{"compound": "Mg2MnWO6 (magnesium manganese tungsten oxide)", "space_group": "R3", "method": "r2SCAN+U", "E_form [eV/atom]": -2.56}
{"compound": "(PH3Cl2)(ICl)", "space_group": "P-1", "method": "r2SCAN+D4", "E_form [eV/atom]": -0.37}
{"compound": "Lu-Co-Ni-Al compound Lu6Co6Ni16Al", "space_group": "R-3m", "method": "r²SCAN", "E_form [eV/atom]": -0.32}
{"compound": "Mg2ZnN2 (magnesium zinc nitride)", "space_group": "P-4m2", "method": "r²SCAN", "E_form [eV/atom]": -0.42}
{"compound": "ZrTi2O6 (zirconium titanium oxide)", "space_group": "P4_2/mnm", "method": "GGA-PBE", "E_form [eV/atom]": -3.12}
{"compound": "monoclinic Sc2O3", "method": "GGA-PBE", "E_form [eV/atom]": -3.47, "expt.": "Sc2O3 (Ia-3): formation enthalpy = -1906.7 kJ/mol (298 K)"}
{"compound": "PbWO4 (lead tungsten oxide)", "space_group": "Cmc2_1", "method": "r2SCANh", "E_form [eV/atom]": -1.98, "expt.": "PbWO4 (tetragonal, I41/a): formation enthalpy = -1121.3 kJ/mol (298 K)"}
{"compound": "Mn2ScMoO6 (manganese scandium molybdenum oxide)", "space_group": "R3", "method": "r²SCAN", "E_form [eV/atom]": -2.44}
{"compound": "KPtO2 (potassium platinum oxide)", "space_group": "P2/m", "method": "r2SCAN+rVV10", "E_form [eV/atom]": -1.09}
{"compound": "C4O2S4", "space_group": "P21/c", "method": "r2SCAN+D4", "E_form [eV/atom]": -0.14}
{"compound": "Cs3YO3 (cesium yttrium oxide)", "space_group": "C2/m", "method": "r²SCAN", "E_form [eV/atom]": -2.10}
{"compound": "HfTiBi", "space_group": "I4/mmm", "method": "r²SCAN", "E_form [eV/atom]": -0.18}
{"compound": "LiCaTaS4 (lithium calcium tantalum sulfide)", "space_group": "I-4", "method": "r2SCANh", "E_form [eV/atom]": -1.52}
{"compound": "CsPbCl3 (cesium lead chloride)", "space_group": "P6_3mc", "method": "r2SCAN+rVV10", "E_form [eV/atom]": -1.77}
{"compound": "SrMgC4", "space_group": "R32", "method": "r²SCAN", "E_form [eV/atom]": 0.11}
{"compound": "LiAg", "space_group": "C2/m", "method": "r²SCAN", "E_form [eV/atom]": -0.15}
{"compound": "NaCu2InI6 (sodium copper indium iodide)", "space_group": "C2/m", "method": "r2SCAN+rVV10", "E_form [eV/atom]": -0.58}
{"compound": "NaMn2CoPH5", "space_group": "I4mm", "method": "r2SCAN+rVV10", "E_form [eV/atom]": -0.26}
{"compound": "HgAu2Se2", "space_group": "C2/m", "method": "r2SCAN+rVV10", "E_form [eV/atom]": -0.11}
{"compound": "Hf6O9N2", "space_group": "P1", "method": "GGA-PBE", "E_form [eV/atom]": -3.03}
{"compound": "K2PtBr6 (potassium platinum bromide)", "space_group": "R-3", "method": "r2SCAN+rVV10", "E_form [eV/atom]": -1.15, "expt.": "K2PtBr6 (Fm-3m): formation enthalpy = -1.198 eV/atom (single crystal, 298 K)"}
{"compound": "AlB3O6", "space_group": "C2/c", "method": "GGA-PBE", "E_form [eV/atom]": -2.52}
{"compound": "NaCuNb2S4 (sodium copper niobium sulfide)", "space_group": "P3m1", "method": "r²SCAN", "E_form [eV/atom]": -1.20}
{"compound": "LiTi2V2O6 (lithium titanium vanadium oxide)", "space_group": "R-3", "method": "r²SCAN", "E_form [eV/atom]": -2.77}
{"compound": "Nd2SiO4S", "space_group": "P2/c", "method": "GGA-PBE", "E_form [eV/atom]": -2.98}
{"compound": "Cs3InH6 (cesium indium hydride)", "space_group": "I4/m", "method": "r²SCAN", "E_form [eV/atom]": -0.17}
{"compound": "KCoCl4 (potassium cobalt chloride)", "space_group": "I4_1/a", "method": "r2SCAN+U", "E_form [eV/atom]": -1.25}
{"compound": "KNaBa2F6", "space_group": "Fm-3m", "method": "r²SCAN", "E_form [eV/atom]": -3.38}
{"compound": "AsCl2F", "space_group": "P2_1/m", "method": "r2SCAN+D4", "E_form [eV/atom]": -1.32}
{"compound": "YAl3C3 (yttrium aluminum carbide)", "space_group": "P6_3/mmc", "method": "r²SCAN", "E_form [eV/atom]": -0.43}
{"compound": "Y-Co-Ga compound YCo2Ga", "space_group": "Pmma", "method": "r²SCAN", "E_form [eV/atom]": -0.34}
{"compound": "TiMo4RuAs4", "space_group": "P4/m", "method": "r²SCAN", "E_form [eV/atom]": -0.25}